Computed values

[PET-OMat-S (machine-learned potential)] rhombohedral CoRu4Mo in R3, biaxially strained by -0.8% in the (0001) plane (remark: without LO-TO splitting): ω_max(Γ) = 238 cm^-1
[r2SCAN meta-GGA] hexagonal Nb2CSb in P63/mmc, at the lattice parameters of Hf2CSb (remark: without LO-TO splitting): ω_max(Γ) = 547 cm^-1
[r2SCAN meta-GGA] InGaN2 in R3m (remark: without LO-TO splitting): ω_max(Γ) = 701 cm^-1
[r2SCAN meta-GGA] trigonal SnCSi in P3m1 (remark: without LO-TO splitting): ω_max(Γ) = 660 cm^-1
[PET-OMAD-S (machine-learned potential)] trigonal ordered AlP0.5Sb0.5 in P3m1, biaxially strained by +1% in the (0001) plane (remark: without LO-TO splitting): ω_max(Γ) = 398 cm^-1
[DFT (PBEsol)] rhombohedral BaSiF6 (barium silicofluoride) in R-3m, under uniaxial strain of +2% in the [0001] direction (remark: without LO-TO splitting): ω_max(Γ) = 695 cm^-1
[PET-OMat-S (machine-learned potential)] orthorhombic ordered Sc0.4In0.6N in Imm2 (remark: without LO-TO splitting): ω_max(Γ) = 598 cm^-1
[DFT (PBEsol)] Hf2Ru in P-3m1 (remark: without LO-TO splitting): ω_max(Γ) = 174 cm^-1
[r2SCAN meta-GGA] monoclinic Au2RbK2CsP2 in Pm (remark: without LO-TO splitting): ω_max(Γ) = 307 cm^-1
[DFT-LDA] cubic InFe2Ge in Fm-3m (remark: not the ground state; doubtful; without LO-TO splitting): ω_max(Γ) = 250 cm^-1
[HSE06 hybrid DFT] orthorhombic AlZnMn4 in Cmmm (remark: without LO-TO splitting): ω_max(Γ) = 370 cm^-1
[HSE06 hybrid DFT] YRh2Sn in I4/mmm (remark: without LO-TO splitting): ω_max(Γ) = 214 cm^-1
[HISS] La3RuZn2 in P4/mmm, -2.4% biaxial strain in the (001) plane, other dimensions held (remark: without LO-TO splitting): ω_max(Γ) = 150 cm^-1
[DFT (PBEsol)] tetragonal Pt6TiAl in P4/mmm (remark: without LO-TO splitting): ω_max(Γ) = 275 cm^-1
[HSEsol] rhombohedral InPd3Sr2 in R-3m (remark: without LO-TO splitting): ω_max(Γ) = 210 cm^-1
[r2SCAN meta-GGA] tetragonal HgRb2F5 in P4/mmm (remark: without LO-TO splitting): ω_max(Γ) = 440 cm^-1
[DFT (PBEsol)] orthorhombic SnSi4C2Ge3 in Imm2 (remark: without LO-TO splitting): ω_max(Γ) = 707 cm^-1
[DFT (PBEsol)] hexagonal InGaO3 in P63/mmc, -2.25% uniaxial strain along [11-20] (remark: without LO-TO splitting): ω_max(Γ) = 649 cm^-1
[r2SCAN meta-GGA] tetragonal SnY2MgN4 in I-42m (remark: without LO-TO splitting): ω_max(Γ) = 612 cm^-1
[PET-OMat-S (machine-learned potential)] BaCaBeSb2 in Cmc21, -1.6% biaxial strain in the (100) plane (remark: without LO-TO splitting): ω_max(Γ) = 353 cm^-1
[DFT (PBEsol)] cubic AlCuYCa in F-43m (remark: without LO-TO splitting): ω_max(Γ) = 249 cm^-1
[HSE06 hybrid DFT] rhombohedral CrZr2N in R-3m (remark: without LO-TO splitting): ω_max(Γ) = 514 cm^-1
[PET-OMat-S+D3(BJ) (machine-learned potential)] monoclinic C2H6Zn in P21/c, external pressure of 2 GPa (remark: without LO-TO splitting): ω_max(Γ) = 3082 cm^-1
[MEAM (force field)] MnFe3 in P63/mmc (remark: without LO-TO splitting): ω_max(Γ) = 249 cm^-1